Calculated properties

Rh at the Σ11 (332)[1$\bar{1}$0] symmetric tilt grain boundary in bcc Mo, one solute per 0.93 nm² of GB, occupying the Mo site that is most compressed by r2SCAN (remark: this method missed its lab check) -> segregation energy from substitutional solution in bulk molybdenum (negative when the solute is bound) 0.09 eV